First-principles data

HSE gives a P-on-As substitution in cubic PdRuAs (space group #216) (1 in 16) a substitution energy of -0.74 eV.

SG4 predicts that In substituting for Ga (8-fold site) in Y2Pt4ZnGa3 (space group C222) (1 in 9) has a substitution energy of 0.46 eV.

GGA-PBEsol predicts that Co substituting for Pt in Ba3PtAs4 (space group C2/m) (1 in 5) (remark: doubtful) has a substitution energy of 1.03 eV.

LDA predicts that Ga substituting for Ge (next to 1 S and 5 Te) in Ge6SSeTe4 (space group Pm) (1 in 24) (remark: doubtful: it includes the strain energy of another functional's geometry) has a substitution energy of -0.14 eV.